Computed values

Formula & Theory & Remark & log10 of the rate constant for desorption in s⁻¹ at 200 °C & log10 of the rate constant for desorption in s⁻¹ at 300 °C & log10 of the rate constant for desorption in s⁻¹ at 400 °C \\
\hline
NHNH on the (111) surface of rhodium & detailed balance with unit sticking on rev-vdW-DF2 & this method missed its lab check on binding energies & -3.7 & -0.1 & 2.4 \\
adsorbed SiH$_3$OCH$_3$ on Si-terminated TaSi$_2$(10$\bar{1}$2) & detailed balance with unit sticking on optB88-vdW//rev-vdW-DF2 & the same calculation in rev-vdW-DF2 missed its lab check on binding energies & 6.0 & 7.9 & 9.3 \\